At the revPBE+D3(BJ) level, the (001) surface of LiAlO2 (P41212) (9.4 Å film) shows a VBM depth below vacuum of 6.23 eV.

According to DFT-PBE, the (11-20) facet of AlGa2PAs2 (P3m1) (d_slab = 8.0 Å) has a VBM depth below vacuum of 5.22 eV.

According to PBE+D3(BJ), a 2D sheet of ZnSn5O6 (Pm) (1 monolayer) (remark: doubtful) has a VBM depth below vacuum of 5.08 eV.

At the DFT (r2SCAN) level, the (010) facet of ordered AlP0.5As0.5 (Cm) (d_slab = 4.0 Å) shows a VBM depth below vacuum of 6.09 eV.

According to rVV10, a 2D sheet of Al3BN4 has a VBM depth below vacuum of 5.41 eV.

At the DFT-PBEsol level, the (100) facet of ordered SrHf0.5Ti0.5O3 (I4/m) (d_slab = 11.2 Å) shows a VBM depth below vacuum of 6.24 eV.

According to PBE+D3(BJ), the (100) surface of Li3AlGa2O6 (C2/m) (12.6 Å film) has a VBM depth below vacuum of 5.10 eV.

At the DFT-PBE level, a 2D sheet of ordered W0.5Mo0.5S2 shows a VBM depth below vacuum of 5.72 eV.

At the DFT-PBEsol level, the (100) facet of Cu2NI (C2) (d_slab = 4.7 Å) shows a VBM depth below vacuum of 5.38 eV.

According to PBE0@PBE, a 2D sheet of ordered ZrSe1.5S1.5 (Pm) (number of layers: 2) (remark: doubtful) has a VBM depth below vacuum of 6.02 eV.

According to BLYP, the (110) facet of antifluorite PtK2Cl6 (d_slab = 13.7 Å) has a VBM depth below vacuum of 6.51 eV.

At the HSE06@PBE level, a sheet of Bi2Te3 (R-3m) (3 layers) shows a VBM depth below vacuum of 5.02 eV. Experiment gives Bi2Te3 (R-3m) an ionisation energy of 5.3 eV (photoemission threshold).

According to HSE06@PBE, the (0001) facet of β-Si3N4 (d_slab = 5.8 Å) has a VBM depth below vacuum of 7.08 eV.

At the HSE03 level, the (110) facet of Sn4PbSe5 (I4/mmm) (d_slab = 12.0 Å) shows a VBM depth below vacuum of 4.29 eV.

At the r2SCAN+D4 level, a 2D sheet of BiSbTe3 (P2/m) (number of layers: 2) shows a VBM depth below vacuum of 4.87 eV.

At the DFT-PBE level, the (11-20) facet of PbSb2O6-type SrSb2O6 (d_slab = 5.4 Å) shows a VBM depth below vacuum of 6.58 eV.

According to rev-vdW-DF2, a 2D sheet of Sn2ZrSe6 (C2/m) (number of layers: 2) has a VBM depth below vacuum of 6.03 eV.

At the DFT (LDA) level, the (11-20) facet of Al2GaP3 (P3m1) (d_slab = 3.8 Å) shows a VBM depth below vacuum of 6.04 eV.

According to PBE+D3(BJ), the (10-10) facet of wurtzite GaSb (d_slab = 14.9 Å) has a VBM depth below vacuum of 4.30 eV. Experiment gives GaSb (F-43m) an ionisation energy of 4.91 eV.

At the LAK level, a 2D sheet of ordered Sb2Se0.5Te2.5 (C2/m) (1 monolayer) shows a VBM depth below vacuum of 4.83 eV.

According to r2SCAN+rVV10, the (001) facet of ordered Sc0.8In0.2N (I4/m) (d_slab = 6.8 Å) has a VBM depth below vacuum of 4.11 eV.

At the revPBE+D3(BJ) level, a 2D sheet of 6H-CdI2 (P-3m1) (number of layers: 3) shows a VBM depth below vacuum of 6.25 eV.

At the vdW-DF-C09 level, the (11-20) facet of Al2NP (P3m1) (d_slab = 5.2 Å) shows a VBM depth below vacuum of 5.27 eV.

At the HSE06@PBE level, the (010) facet of Be3MgO4 (Cm) (d_slab = 5.7 Å) shows a VBM depth below vacuum of 7.43 eV.